1. α-cristobalite SiO<sub>2</sub>(101) slab with 4.9 Si–H units per nm², one impact of a neutral 25 eV Ar atom, normal incidence aimed 0.66 Å from H and 1.16 Å from Si, these being 0.8 Å above and 0.5 Å below the top respectively, slab at 0 K: r²SCAN molecular dynamics (remark: not checked against measurements; an atom too slow to escape was removed all the same; one trajectory, not a mean) number of bonds of the slab remaining broken among retained atoms, after relaxation 0.00